Calculated properties

Ru₂SiB₂ [I4/mmm] by r2SCAN → density 8.10 g/cm³, energy above competing phases -7 meV/atom, cohesive energy 6.39 eV/atom, states at Fermi level 0.17 per eV per atom
Y3AlSe6 [Cmc21] by r2SCAN+rVV10 → density 4.94 g/cm³, energy above competing phases 4 meV/atom, cohesive energy 5.18 eV/atom
Hf₃NiN [Cmcm] by r2SCAN → density 13.06 g/cm³, energy above competing phases -42 meV/atom, cohesive energy 6.79 eV/atom, states at Fermi level 0.41 per eV per atom
Zr₄CuZn [P4/mcc] by r2SCAN → density 7.01 g/cm³, energy above competing phases 21 meV/atom, cohesive energy 4.84 eV/atom, states at Fermi level 1.19 per eV per atom
HoCo₂Ge₂ [I4/mmm] by r2SCAN → density 9.10 g/cm³, energy above competing phases -65 meV/atom, states at Fermi level 0.48 per eV per atom
BaLaCuS₃ [Pnma] by r2SCAN → density 5.08 g/cm³, energy above competing phases -49 meV/atom, cohesive energy 5.11 eV/atom
tricalcium tungstate [R3̄] by r2SCAN+rVV10 → density 4.84 g/cm³, energy above competing phases -48 meV/atom, cohesive energy 6.32 eV/atom
Ca₄Pd₃ [I4̄3d], no spin by r2SCAN → density 4.62 g/cm³, cohesive energy 3.52 eV/atom, states at Fermi level 0.312 per eV per atom